Relaxed structures from a DFT study of Zn on Ga's site next to interstitial H in GaAs (F-43m)

They can include metastable forms, forms that only their symmetry keeps from distorting, and reference structures, such as a clean host or a free molecule. Many lattices were held, and may come from another functional. Learned potentials proposed many of the starting structures, and made any amorphous part.

A supercell with the defect (32 As, 31 Ga, 1 H and 1 Zn atoms), relaxed in r2SCAN:
65
Lattice="0 0 -11.3358 11.3362 0 0 0 -11.3362 0" pbc="T T T"
Ga 2.836 -2.833 -11.334
Ga 0.002 0.001 -11.333
As 7.112 -9.952 -9.951
As 1.422 -9.921 -9.919
As 4.221 -7.062 -9.949
As 9.918 -7.096 -9.927
As 1.417 -4.25 -9.919
As 7.073 -4.249 -9.928
As 4.247 -1.406 -9.923
As 9.929 -1.427 -9.919
Zn 5.348 -8.828 -8.822
Ga 0.003 -8.504 -8.506
Ga 2.824 -5.677 -8.516
Ga 8.57 -5.594 -8.539
Ga 0.015 -2.825 -8.509
Ga 5.66 -2.825 -8.51
Ga 2.816 -0.015 -8.477
Ga 8.495 -0.015 -8.519
H 6.381 -7.679 -7.789
As 4.219 -9.952 -7.058
As 9.923 -9.936 -7.098
As 1.416 -7.088 -7.086
As 4.241 -4.249 -7.097
As 9.951 -4.221 -7.075
As 1.408 -1.429 -7.077
As 7.082 -1.419 -7.088
As 7.292 -6.881 -6.878
Ga 2.823 -8.514 -5.676
Ga 0.009 -5.671 -5.666
Ga 2.833 -2.836 -5.665
Ga 8.501 -2.819 -5.668
Ga 0.002 -0.002 -5.664
Ga 5.651 -0.015 -5.675
Ga 8.561 -8.559 -5.609
Ga 5.631 -5.593 -5.6
As 4.242 -7.095 -4.252
As 1.415 -9.921 -4.246
As 7.072 -9.936 -4.246
As 9.941 -7.086 -4.229
As 1.419 -4.253 -4.247
As 7.095 -4.221 -4.219
As 4.25 -1.427 -4.241
As 9.922 -1.416 -4.248
Ga 0.009 -8.512 -2.825
Ga 5.664 -8.503 -2.831
Ga 2.833 -5.668 -2.832
Ga 8.504 -5.671 -2.825
Ga 0.003 -2.832 -2.831
Ga 5.661 -2.825 -2.819
Ga 2.836 0.001 -2.832
Ga 8.506 -0.002 -2.832
As 4.251 -9.921 -1.412
As 9.924 -9.921 -1.418
As 1.405 -7.082 -1.428
As 7.084 -7.088 -1.418
As 9.923 -4.253 -1.415
As 4.251 -4.25 -1.417
As 1.419 -1.417 -1.415
As 7.093 -1.429 -1.426
Ga 2.818 -8.482 -0.016
Ga 8.494 -8.514 -0.011
Ga 0.001 -5.669 0
Ga 5.654 -5.677 -0.01
Ga 8.505 -2.836 -0.001
Ga 5.692 -0.015 -0.018

A supercell with the defect (32 As, 31 Ga, 1 H and 1 Zn atoms), relaxed in HSE06:
65
Lattice="0 0 -11.3358 11.3362 0 0 0 -11.3362 0" pbc="T T T"
Ga 2.837 -2.832 -11.333
Ga 0.003 0.001 -11.333
As 7.118 -9.957 -9.955
As 4.217 -7.057 -9.953
As 1.422 -9.921 -9.918
As 9.92 -7.095 -9.927
As 1.417 -4.25 -9.919
As 7.073 -4.248 -9.929
As 4.248 -1.405 -9.921
As 9.929 -1.428 -9.921
Zn 5.343 -8.837 -8.827
Ga 0.004 -8.504 -8.505
Ga 2.824 -5.676 -8.514
Ga 8.573 -5.593 -8.541
Ga 0.014 -2.827 -8.51
Ga 5.662 -2.826 -8.508
Ga 2.815 -0.016 -8.475
Ga 8.498 -0.017 -8.518
H 6.384 -7.664 -7.791
As 4.215 -9.957 -7.051
As 9.923 -9.936 -7.099
As 1.416 -7.087 -7.085
As 4.241 -4.248 -7.097
As 9.951 -4.221 -7.075
As 1.405 -1.43 -7.078
As 7.083 -1.419 -7.087
As 7.294 -6.875 -6.877
Ga 2.822 -8.514 -5.673
Ga 0.008 -5.671 -5.666
Ga 2.832 -2.835 -5.665
Ga 8.502 -2.821 -5.668
Ga 0.002 -0.002 -5.665
Ga 5.652 -0.017 -5.672
Ga 8.56 -8.559 -5.611
Ga 5.63 -5.594 -5.599
As 4.243 -7.095 -4.251
As 1.414 -9.921 -4.245
As 7.072 -9.935 -4.247
As 9.938 -7.085 -4.232
As 1.418 -4.253 -4.248
As 7.095 -4.221 -4.22
As 4.249 -1.427 -4.24
As 9.921 -1.415 -4.248
Ga 0.006 -8.511 -2.827
Ga 5.665 -8.504 -2.83
Ga 2.833 -5.669 -2.832
Ga 8.503 -5.671 -2.826
Ga 0.002 -2.832 -2.831
Ga 5.66 -2.828 -2.82
Ga 2.836 0.001 -2.831
Ga 8.505 -0.002 -2.832
As 4.251 -9.921 -1.412
As 9.924 -9.921 -1.419
As 1.403 -7.082 -1.431
As 7.084 -7.087 -1.418
As 9.922 -4.253 -1.416
As 4.25 -4.25 -1.417
As 1.419 -1.417 -1.415
As 7.092 -1.431 -1.428
Ga 2.817 -8.481 -0.017
Ga 8.496 -8.514 -0.011
Ga 0.002 -5.669 -0.001
Ga 5.656 -5.676 -0.01
Ga 8.505 -2.835 -0.002
Ga 5.694 -0.016 -0.019

A supercell with the defect (32 As, 31 Ga, 1 H and 1 Zn atoms), relaxed in PBEsol:
65
Lattice="0 0 -11.3358 11.3362 0 0 0 -11.3362 0" pbc="T T T"
Ga 2.837 -2.832 -11.333
Ga 0.003 0 -11.334
As 7.114 -9.95 -9.949
As 1.422 -9.923 -9.918
As 4.225 -7.066 -9.945
As 9.92 -7.096 -9.927
As 1.418 -4.251 -9.919
As 7.072 -4.248 -9.929
As 4.248 -1.404 -9.92
As 9.93 -1.428 -9.921
Zn 5.355 -8.83 -8.815
Ga 0.004 -8.504 -8.505
Ga 2.825 -5.678 -8.515
Ga 8.573 -5.591 -8.539
Ga 0.017 -2.826 -8.509
Ga 5.662 -2.826 -8.507
Ga 2.818 -0.013 -8.475
Ga 8.498 -0.018 -8.519
H 6.344 -7.635 -7.827
As 4.221 -9.95 -7.056
As 9.925 -9.939 -7.1
As 1.416 -7.088 -7.086
As 4.241 -4.249 -7.097
As 9.953 -4.219 -7.075
As 1.408 -1.429 -7.078
As 7.083 -1.419 -7.087
As 7.294 -6.874 -6.877
Ga 2.823 -8.513 -5.673
Ga 0.007 -5.671 -5.667
Ga 2.832 -2.837 -5.665
Ga 8.502 -2.821 -5.668
Ga 0.003 -0.002 -5.664
Ga 5.651 -0.018 -5.673
Ga 8.553 -8.566 -5.616
Ga 5.632 -5.592 -5.597
As 1.415 -9.921 -4.246
As 7.069 -9.939 -4.245
As 4.244 -7.097 -4.25
As 9.934 -7.088 -4.237
As 1.418 -4.254 -4.248
As 7.095 -4.219 -4.217
As 4.249 -1.428 -4.24
As 9.922 -1.416 -4.248
Ga 0.006 -8.51 -2.829
Ga 5.662 -8.507 -2.826
Ga 2.834 -5.67 -2.832
Ga 8.503 -5.672 -2.827
Ga 0.002 -2.834 -2.831
Ga 5.661 -2.826 -2.817
Ga 2.836 0 -2.831
Ga 8.506 -0.002 -2.832
As 4.251 -9.927 -1.406
As 9.924 -9.92 -1.419
As 1.406 -7.083 -1.429
As 7.084 -7.088 -1.418
As 4.251 -4.251 -1.416
As 9.923 -4.255 -1.416
As 1.419 -1.418 -1.415
As 7.093 -1.429 -1.426
Ga 2.82 -8.485 -0.013
Ga 8.497 -8.513 -0.011
Ga 0.003 -5.67 -0.001
Ga 5.656 -5.678 -0.009
Ga 8.506 -2.837 -0.002
Ga 5.697 -0.016 -0.013

A supercell with the defect (32 As, 31 Ga, 1 H and 1 Zn atoms), relaxed in RPBE:
65
Lattice="0 0 -11.3358 11.3362 0 0 0 -11.3362 0" pbc="T T T"
Ga 2.839 -2.831 -11.331
Ga 0.009 0 -11.33
As 1.432 -9.923 -9.916
As 7.123 -9.948 -9.946
As 4.224 -7.057 -9.946
As 9.92 -7.097 -9.928
As 1.418 -4.25 -9.92
As 7.072 -4.248 -9.93
As 4.249 -1.401 -9.92
As 9.931 -1.429 -9.922
Zn 5.351 -8.833 -8.819
Ga 0.007 -8.505 -8.508
Ga 2.823 -5.676 -8.512
Ga 8.572 -5.592 -8.543
Ga 0.016 -2.826 -8.51
Ga 5.661 -2.825 -8.508
Ga 2.823 -0.013 -8.468
Ga 8.5 -0.021 -8.518
H 6.338 -7.618 -7.834
As 9.927 -9.941 -7.103
As 1.415 -7.089 -7.085
As 4.24 -4.247 -7.098
As 9.952 -4.22 -7.075
As 1.407 -1.429 -7.076
As 7.083 -1.42 -7.087
As 4.224 -9.948 -7.047
As 7.285 -6.877 -6.885
Ga 2.818 -8.514 -5.669
Ga 0.004 -5.673 -5.667
Ga 2.83 -2.837 -5.664
Ga 8.501 -2.823 -5.669
Ga 0.002 -0.002 -5.662
Ga 5.652 -0.021 -5.67
Ga 8.546 -8.573 -5.624
Ga 5.626 -5.593 -5.598
As 1.416 -9.926 -4.239
As 7.067 -9.941 -4.242
As 4.242 -7.097 -4.249
As 9.928 -7.092 -4.242
As 1.416 -4.256 -4.248
As 7.095 -4.221 -4.218
As 4.248 -1.429 -4.239
As 9.921 -1.417 -4.249
Ga 0.003 -8.509 -2.832
Ga 5.661 -8.505 -2.826
Ga 2.834 -5.668 -2.832
Ga 8.503 -5.673 -2.83
Ga 0.002 -2.834 -2.832
Ga 5.66 -2.826 -2.818
Ga 2.84 0 -2.825
Ga 8.509 -0.002 -2.831
As 4.253 -9.923 -1.402
As 9.932 -9.925 -1.419
As 1.403 -7.082 -1.431
As 7.085 -7.089 -1.419
As 9.922 -4.256 -1.418
As 4.25 -4.25 -1.416
As 1.42 -1.419 -1.414
As 7.094 -1.429 -1.427
Ga 2.819 -8.478 -0.014
Ga 8.501 -8.514 -0.016
Ga 0.002 -5.669 0
Ga 5.658 -5.676 -0.011
Ga 8.506 -2.837 -0.003
Ga 5.701 -0.013 -0.011
